First-principles data

According to GGA-PBEsol, TlCu2Se2 [I4/mmm, no. 139] ((100) in-plane biaxial strain of -2.4%) has an electronic DOS in a window of about ±0.2 eV centered on the Fermi energy of 0.466 states/eV per atom, an energy difference ΔE with respect to the unstrained lattice of 5.786 meV per atom and an average in-plane normal stress (+ tensile, − compressive) of -1.855 GPa.
According to MS2, A15 V3Si has an electronic DOS in a window of about ±0.2 eV centered on the Fermi energy of 1.487 states/eV per atom.
According to GGA-PBEsol, Zr4CN3 [Pm-3m, no. 221] ((001) in-plane biaxial strain of -1.2%) has an electronic DOS in a window of about ±0.2 eV centered on the Fermi energy of 0.284 states/eV per atom, an energy difference ΔE with respect to the unstrained lattice of 7.224 meV per atom and an average in-plane normal stress (+ tensile, − compressive) of -8.292 GPa.
At the WC level, Ga3InN2As2 [Pm, no. 6] (+2.25% biaxial (001) strain at constant perpendicular cell length) shows an electronic DOS in a window of about ±0.2 eV centered on the Fermi energy of 0.111 states/eV per atom, an energy difference ΔE with respect to the unstrained lattice of 11.98 meV per atom and an average in-plane normal stress (+ tensile, − compressive) of 4.567 GPa.